Simulation summary

Q: What does PBE give for Na₄Be₇P₆ [C2, no. 5]?
A: The formation energy is -0.4 eV per atom.

Task: estimate the r2SCAN+rVV10 result for Cs₂AgNbSe₄ [Fddd, no. 70].
Answer: formation energy -1.1 eV per atom

Q: What does optB86b-vdW give for AgSnP₂Se₆ [C2, no. 5]?
A: The formation energy is -0.1 eV per atom.

Task: estimate the r2SCAN result for Y₂PtC [R3̄m, no. 166].
Answer: formation energy -0.7 eV per atom

Q: What does r2SCAN give for Cs₂KFe₂S₄ [C2/m, no. 12]?
A: The formation energy is -1.1 eV per atom.

Task: estimate the PBE result for Gd2Ni [Pnma].
Answer: formation energy -0.3 eV per atom

Task: estimate the r2SCAN result for CsNaH₂ [C2/c, no. 15].
Answer: formation energy -0.2 eV per atom

Q: What does r2SCAN+rVV10 give for ZrNi2Si2 [I4/mmm]?
A: The formation energy is -0.9 eV per atom.

Task: estimate the HSE06 result for FeF₄ [P2₁/c, no. 14].
Answer: formation energy -2.1 eV per atom

Task: estimate the r2SCAN result for Li₉Np₂N₈ [I4/mmm, no. 139].
Answer: formation energy -0.8 eV per atom

Task: estimate the r2SCAN result for NaTaN₂ [R3̄m, no. 166].
Answer: formation energy -1.1 eV per atom

Task: estimate the r2SCAN result for LiAlSi [F4̄3m, no. 216].
Answer: formation energy -0.3 eV per atom

Q: What does r2SCAN+D4 give for TaI₄Br [C2/c, no. 15]?
A: The formation energy is -0.6 eV per atom.

Q: What does r2SCAN give for SiH₃F [Cmc2₁, no. 36]?
A: The formation energy is -0.8 eV per atom.

Q: What does r2SCAN give for WRe₃C [P6̄m2, no. 187]?
A: The formation energy is 0.0 eV per atom.

Q: What does LAK give for Na3P [Fm-3m]?
A: The formation energy is -0.4 eV per atom.
In experiments on Na3P (Na3As type, P63/mmc), the formation enthalpy is -32 kcal/mol.

Task: estimate the r2SCAN result for CsPbBiF₆ [P3m1, no. 156].
Answer: formation energy -2.7 eV per atom

Task: estimate the r2SCAN result for Sr₇Mn₂O₁₁ [I4/mmm, no. 139].
Answer: formation energy -2.8 eV per atom

Task: estimate the r2SCAN result for YScGe [Cmcm, no. 63].
Answer: formation energy -0.8 eV per atom

Q: What does r2SCAN+U give for MnOF₂ [I4/mcm, no. 140]?
A: The formation energy is -2.0 eV per atom.

Task: estimate the r2SCAN result for KNaHgTe₂ [I4̄m2, no. 119].
Answer: formation energy -0.8 eV per atom

Task: estimate the r2SCAN result for RbMn₂PTe [I4mm, no. 107].
Answer: formation energy -0.8 eV per atom

Q: What does PBE give for Sc2Ni3As [P63/mmc]?
A: The formation energy is -0.7 eV per atom.

Task: estimate the r2SCAN+U result for Mn₃CrO₆ [Ibca, no. 73].
Answer: formation energy -2.1 eV per atom